{"compound": "a-InGaZnO₄ obtained at a quenching rate of 3 K ps⁻¹", "system": "Ga atom (bonded to 5 O; 2.07 Å from the defect) at an O vacancy holding two H (charge 0; as two H on metals; the missing O was bonded to 3 Ga; nearest metals Ga at 1.6 Å, Ga at 2.1 Å, Ga at 2.8 Å, Ga at 2.9 Å and Zn at 3.3 Å)", "method": "r2SCAN", "remark": "not checked against measurements; a learned potential made the glass; includes a lasting rearrangement of the glass; with the core hole its sign may differ", "initial-state Ga 1s binding-energy shift (relative to its element's mean in the defect-free film) [eV]": 0.24, "initial-state Ga 1s binding-energy shift (relative to the same atom without the defect) [eV]": 0.16}
{"compound": "a-HfO₂/a-In₃GaZn₂O₈ stack", "system": "mean line of the regular O atoms inside the amorphous In3GaZn2O8 in a stack", "method": "HSE06 ΔSCF", "remark": "one small model of the interface", "core-level O 1s binding energy (from the valence band maximum of amorphous In3GaZn2O8, calibrated to one measured line) [eV]": 527.84}
{"compound": "reaction TiBr4* + Si* → TiBr3* + SiBr* on Si-terminated C49-TiSi2(021) (axes a < c < b)", "method": "harmonic transition-state theory on RPBE//rev-vdW-DF2", "remark": "the path may rise further; only an estimate, as no saddle converged", "log10 of the forward rate constant in s⁻¹ (200 °C, per site at unit coverages)": 9.1, "log10 of the forward rate constant in s⁻¹ (300 °C, per site at unit coverages)": 9.7, "log10 of the forward rate constant in s⁻¹ (400 °C, per site at unit coverages)": 10.0}
{"compound": "β-ZrF4(100)", "system": "reaction ZrH3* + F* + H2(g) → ZrH4* + HF(g) at a top Zr atom (originally bonded to 6 F), 1.54 nm² cell", "method": "ωB97M-V//r²SCAN+rVV10", "remark": "not checked against measurements", "reaction energy of the ligand's uptake [eV]": 2.09}
{"compound": "CF2C(O)O adsorbed on Ru(0001)", "method": "rev-vdW-DF2", "net Bader charge on the adsorbate [e]": -0.98, "work function change on adsorption (one adsorbate per 1.02 nm²) [eV]": 0.41, "highest harmonic wavenumber of the adsorbate [cm-1]": 1329}
{"compound": "gaseous Rh(MeCp)(C2H4)2⁺", "system": "doublet, cation of: bis(ethylene)(methylcyclopentadienyl)rhodium", "method": "ωB97X-D3(BJ)", "Hirshfeld spin population on each ethylene ligand": 0.09}
{"compound": "a-Al₂O₃ with an OH site density of 7.2 sites/nm²", "system": "MoCl5 adsorbed on a full inhibitor layer of 1,2,4-triazole (bound by triazole + OH* → C2H2N3* + H2O; 2.7 per nm²), less one molecule per cell,, in-plane cell area 1.11 nm²", "method": "transition-state theory on HSE06-D3(BJ)//r²SCAN+rVV10", "remark": "not checked against measurements; one patch of a glass that a learned potential made; the slab has a lower form; with estimated vibrations", "Arrhenius activation energy of molecular desorption (400 °C) [eV]": 1.87, "log10 of the rate constant of molecular desorption in s⁻¹ (250 °C)": 0.1, "log10 of the rate constant of molecular desorption in s⁻¹ (400 °C)": 4.1, "log10 of the rate constant of molecular desorption in s⁻¹ (550 °C)": 6.7}
{"compound": "gas-phase reaction Zn(NMe2)2 → Zn(NMe2) + NMe2", "method": "a collision-limit estimate on ωB97M-V//PBE0-D3(BJ)", "remark": "not checked against measurements", "log10 of an upper bound on the high-pressure rate constant in s⁻¹ (200 °C)": -11.9, "log10 of an upper bound on the high-pressure rate constant in s⁻¹ (300 °C)": -6.2, "log10 of an upper bound on the high-pressure rate constant in s⁻¹ (400 °C)": -2.3}